Calculated properties

| Formula | Symmetry | System | Theory | Remark | Density of states N(E) averaged over approximately E$_F$ ± 0.2 eV [states/eV per atom] |
|---|---|---|---|---|---|
| Ca$_3$Pd$_2$In$_3$Ge (10$\bar{1}$0) surface | P$\bar{6}$2m | 6.6 Å thick film | HSE06 | doubtful | 0.443 |